Task: estimate the r2SCAN result for aluminum-site lithium (Li_Al) in 2H-aluminum nitride.
Answer: lithium Bader net charge at a total defect charge of +4 0.87 e and lithium Bader net charge at a total defect charge of -2 0.87 e

Q: What does r2SCAN give for carbon-site lithium (Li_C) in 3C-silicon carbide (remark: this charge state isn't settled)?
A: The lithium Bader net charge at a total defect charge of +1 is 0.81 e.

Task: estimate the r2SCAN result for indium-site lithium (Li_In) in bixbyite indium sesquioxide (Ia-3, #206) (at the 24d position, 6 × O at ⟨d⟩ = 2.19 Å).
Answer: lithium Bader net charge at a total defect charge of 0 0.91 e and lithium Bader net charge at a total defect charge of -2 0.91 e

Q: What does r²SCAN+rVV10 give for a top Li atom (originally bonded to 5 F) carrying 1 Me2amd (the surface has 1 F fewer; Me2amd = N,N'-dimethylacetamidinate) on LiF(100) (1.18 nm² cell)?
A: The q_Bader(Li) is 0.91 e, the total net charge on the ligands (Bader) is -0.89 e, the displacement of the Li atom toward the vacuum is 0.28 Å, the shortest bond length between the Li atom and the surface is 1.92 Å and the number of remaining Li–surface bonds is 4.

Q: What does r2SCAN give for Li on Mg's site in MgAl2O4 spinel (Fd-3m)?
A: The lithium Bader net charge at a total defect charge of -1 is 0.89 e.

Q: What does r2SCAN give for gallium-site lithium (Li_Ga) in wurtzite gallium(III) nitride (P63mc, #186)?
A: The lithium Bader net charge at a total defect charge of -2 is 0.87 e.

Task: estimate the r²SCAN+rVV10 result for molybdenum-site lithium (Li_Mo) in 2H-molybdenum(IV) sulfide.
Answer: lithium Bader net charge at a total defect charge of 0 0.88 e, lithium Bader net charge at a total defect charge of -1 0.88 e, lithium Bader net charge at a total defect charge of -2 0.88 e and lithium Bader net charge at a total defect charge of -3 0.88 e

Task: estimate the r2SCAN result for interstitial Li in rutile GeO2 (P42/mnm).
Answer: lithium Bader net charge at a total defect charge of +1 0.87 e

Q: What does r²SCAN+rVV10 give for Li on W's site in 2H-WS2 (P63/mmc) (remark: this charge state isn't settled)?
A: The lithium Bader net charge at a total defect charge of -1 is 0.88 e, the lithium Bader net charge at a total defect charge of -2 is 0.88 e and the lithium Bader net charge at a total defect charge of -3 is 0.88 e.

Q: What does r2SCAN give for Li on Si's site in α-Si3N4 (P31c) (on the 6c site with 4 N neighbours at a mean 1.74 Å) (remark: this charge state isn't settled)?
A: The lithium Bader net charge at a total defect charge of +3 is 0.91 e, the lithium Bader net charge at a total defect charge of +2 is 0.89 e, the lithium Bader net charge at a total defect charge of 0 is 0.89 e, the lithium Bader net charge at a total defect charge of -1 is 0.88 e and the lithium Bader net charge at a total defect charge of -3 is 0.87 e.

Q: What does r2SCAN give for a lithium interstitial defect (Li_i) in monoclinic gallia?
A: The lithium Bader net charge at a total defect charge of +1 is 0.87 e.

Task: estimate the r²SCAN+rVV10 result for cadmium-site lithium (Li_Cd) in wurtzite cadmium selenide.
Answer: lithium Bader net charge at a total defect charge of -1 0.88 e

Task: estimate the r2SCAN result for Li on C's site in C (Fd-3m).
Answer: lithium Bader net charge at a total defect charge of +1 0.81 e, lithium Bader net charge at a total defect charge of -2 0.77 e and lithium Bader net charge at a total defect charge of -3 0.77 e

Q: What does r2SCAN give for silicon-site lithium (Li_Si) in zinc-blende GeSi (remark: this charge state isn't settled)?
A: The lithium Bader net charge at a total defect charge of -1 is 0.82 e.

Task: estimate the r2SCAN result for a lithium interstitial defect (Li_i) in silicon carbodiimide nitride (Aea2, #41).
Answer: lithium Bader net charge at a total defect charge of +1 0.91 e